We ran WC on La₂CoSiO₆ (space group P4/mmm) (remark: doubtful: it includes the strain energy of another functional's geometry) and found that its enthalpy of formation is -2.83 eV/atom.